DFT results

According to RPBE//r2SCAN+rVV10, the reaction SiH4(g) → SiH3* + H* (dissociative adsorption) at the two atoms of one dimer (bare Ge and bare Ge) on clean Si(001)-2×1 with its top two layers of Ge (2.36 nm² simulation cell) (remark: not checked against measurements) has an adsorption energy before reaction (negative if bound) of 0.09 eV and a reaction energy (from the separated reactants to the product) of -0.79 eV. According to RPBE//r2SCAN+rVV10, the reaction O-Sn(NMe2)3* + O3 → O-Sn(NMe2)2(NMeCH2-OOOH)* (oxidant's insertion; following O-H* + Sn(NMe2)4 → O-Sn(NMe2)3* + HNMe2; the grafted Sn is bonded to one O of the surface) on alpha-cristobalite SiO$_2$ (101) surface, single silanol coverage 4.9 /nm² (1.63 nm² simulation cell) (remark: not checked against measurements; an electron probably moves on adsorption; the surface has already gained unpaired spins) has an adsorption energy before reaction (negative if bound) of -0.07 eV. According to r2SCAN+rVV10, the etch step (*Si)3SiCl + Cl(g) → (*Si)2SiCl2 + *Si• (Cl• breaking the Si-Si back bond) on Cl-terminated Si(111) with one Cl per top-layer Si atom (in-plane supercell area: 1.15 nm2) (remark: not checked against measurements; without the halogen atom's spin-orbit coupling) has an adsorption energy before reaction (negative if bound) of -0.27 eV and a reaction energy (from the separated reactants to the product) of -0.42 eV. According to RPBE//r2SCAN+rVV10, the etch step (*N)2(*NH)SiF + FNO(g) → (*N)2SiF2 + *NH(NO) (FNO breaking the Si-N back bond (to *NH)) on β-Si3N4(0001) with 6.0 NH2 and 6.0 NH per nm² (1.50 nm² cell) (remark: not checked against measurements) has an adsorption energy before reaction (negative if bound) of 0.17 eV and a reaction energy (from the separated reactants to the product) of 1.85 eV. According to rev-vdW-DF2//r2SCAN+rVV10, the reaction AsH3(g) + H* → AsH2* + H2(g) (exchange with a surface group; the two bonds swap partners) at a surface Ge atom on H-covered Ge(110) (1.36 nm² cell) (remark: not checked against measurements) has an adsorption energy before reaction (negative if bound) of -0.14 eV, a reaction energy (from the separated reactants to the separated products) of -0.52 eV, a reaction energy (from the separated reactants to the adsorbed products, before desorption) of -0.56 eV and a desorption energy of the gaseous product of 0.04 eV.